PBE+D3(BJ) predicts that a free-standing 2D crystal of Ti3SnS8 in P-3m1, trigonal (1 layer) has a vacuum work function of 6.05 eV.

HSE06@PBE gives Mg2ZnO3 in P-3m1, trigonal a calculated width of the largest electronic gap close to E_F of 4.578 eV and a calculated gap between the highest occupied and lowest unoccupied levels of 4.578 eV.

r2SCAN gives the indium antimonide-I(110) surface (9.2 Å film) a mean NN distance of 2.826 angstrom, an extent of the slab's atomic coordinates along the surface normal of 7.580 angstrom and a shortest interatomic distance of 2.813 angstrom.

PBEsol gives the wurtzite zinc telluride(11-20) surface in P63mc, hexagonal (10.9 Å film) a conduction band minimum below the vacuum level of 3.55 eV. In the lab, ZnTe (F-43m) shows an electron affinity of 3.5 eV (approximate value).

PBEsol predicts that the HfMoCN(11-20) surface in P3m1, trigonal (4.5 Å film) has a vacuum work function of 3.87 eV.

PBE0@PBE gives the GaInO3(0001) surface in R-3, rhombohedral (9.4 Å film) a calculated band-gap energy of 4.21 eV. Experiment gives bulk GaInO3 (β-Ga2O3 type, C2/m) a band gap of 3.3 eV (approximate).

PBE gives Ga_Si in orthorhombic zinc silicon nitride (12.5% Ga) an a of 5.325 angstrom, a lattice parameter b of 6.337 angstrom, a c of 5.101 angstrom, an average nearest-neighbor distance at the 4-coordinate dopant site of 1.928 angstrom and a relative change in volume per atom of 1.808 %.

PBE gives Si_N (site 2 of 7) in In5GaAlN7 in Cm, monoclinic (1 in 21) an a of 6.013 angstrom, a lattice parameter b of 3.472 angstrom, a c of 20.34 angstrom, an average nearest-neighbor distance at the 4-coordinate dopant site of 2.478 angstrom and a relative change in volume per atom of 2.952 %.